Calculated properties

With r2SCAN+D4, we obtain for a two-dimensional (2D) nanosheet of InSiTe₃ [P3̄1m] (1L) an electron affinity of 4.33 eV. Calculations on a (100)-oriented ordered Mg₀.₄Zn₀.₆S surface [Imm2] (3.9 Å thick layer) with HSE06 yield an electron affinity of 2.85 eV. With HSE12, we obtain for the (010) surface of Cs2BaCd2Te4 [C2/m] (4.7 Å film) an electron affinity of 1.90 eV. With r2SCAN, we obtain for a (112̄0)-oriented surface of cesium rhodium selenide CsRhSe₂ [P3̄m1] (7.7 Å thick layer) an electron affinity of 2.54 eV. Calculations on a (100)-oriented ordered In₀.₂Ga₀.₈Sb surface [Imm2] (6.6 Å thick layer) with HLE16 yield an electron affinity of 4.88 eV. Calculations on a (010)-oriented surface of tin mercury selenide Sn₅HgSe₆ [C2/m] (12.5 Å thick layer) with HSEsol (remark: doubtful: this k-mesh is coarse for a metal) yield an electron affinity of 3.86 eV. With PBEsol, we obtain for a (010)-oriented HfGeO₄ surface [P2₁2₁2] (10.0 Å thick layer) an electron affinity of 3.60 eV. With r2SCAN, we obtain for a (100)-oriented surface of cadmium mercury zinc telluride Cd₂Hg₂ZnTe₅ [I4̄m2] (9.1 Å thick layer) an electron affinity of 4.07 eV. With HISS, we obtain for the (100) surface of In3Al2AsSb4 [C2] (14.9 Å film) an electron affinity of 3.89 eV. Calculations on a (110)-oriented surface of ruthenium niobium oxide RuNbO₄ [I4₁md] (4.8 Å thick layer) with HISS yield an electron affinity of 5.38 eV. Calculations on a (100)-oriented Ag₂SiS₃ surface [Cmc2₁] (17.1 Å thick layer) with LDA yield an electron affinity of 4.43 eV. With vdW-DF-cx, we obtain for a (100)-oriented film of barium nickel oxide BaNiO₂ (ca. 14 Å thick) an electron affinity of 2.83 eV. In experiments on CuInS2 (chalcopyrite, I-42d), the electron affinity is 4.04 eV. Calculations on a (100)-oriented surface of copper indium sulfide CuInS₂ [Pnma] (12.8 Å thick layer) with r2SCAN+D3(BJ) yield an electron affinity of 4.76 eV. With PBEsol, we obtain for Bi substituting for Sn (6-fold site) in a sheet of Sn2O3 (1 in 12) (remark: doubtful) an electron affinity of 5.44 eV. Calculations on a two-dimensional (2D) nanosheet of PbSnSSe [Pm] (1L) with LDA (remark: doubtful) yield an electron affinity of 4.30 eV. Calculations on the (11-20) surface of CdHgSSe [P3m1] (4.2 Å film) with PBEsol yield an electron affinity of 3.93 eV. Calculations on a neutral S-on-Se antisite defect (SSe) in a sheet of Hf₃S₃Se₂Te (supercell size: 36 atoms) with HSE06 (remark: doubtful) yield an electron affinity of 4.73 eV. Calculations on a (10-10) film of Na3Ba3As2Bi (about 7 Å thick (on the ordered crystal's own axes), with Ca for the outermost Ba) with LDA yield an electron affinity of 3.06 eV. With PBEsol, we obtain for the (010) surface of Ga4N2PAs [Cm] (8.8 Å film) an electron affinity of 4.53 eV. With TASK, we obtain for a sheet of TaVMo2O11 [R3m] (2 layers) (remark: doubtful) an electron affinity of 7.78 eV. With r2SCAN+D3(BJ), we obtain for a (100)-oriented FrNa₂AsS₄ surface [I4̄2m] (7.2 Å thick layer) an electron affinity of 3.16 eV. With HSE06, we obtain for a (001)-oriented surface of nickel platinum fluoride Ni₂PtF₈ [C2/m] (8.3 Å thick layer) (remark: not the ground state) an electron affinity of 4.79 eV. Calculations on a two-dimensional (2D) nanosheet of CaS₂O₆ [R3] (1L) with r2SCAN+D3(BJ) yield an electron affinity of 1.98 eV. Calculations on a (112̄0)-oriented In₄AlN₃P₂ surface [R3m] (5.5 Å thick layer) with r2SCAN yield an electron affinity of 4.38 eV.